* Si(100)-(2×1), with one Br on each dimer atom, one impact of a neutral 25 eV Xe atom, incident along the normal, aimed at a point 0.1 Å from the highest Si atom, on a line that passes 0.77 Å from Br 2.1 Å above the top and 0.10 Å from Si at the top, slab at 0 K: r2SCAN (remark: not checked against measurements; one trajectory, not a mean) ΔE from the pre-impact slab and free projectile to the relaxed slab and everything that left it, at rest 5.91 eV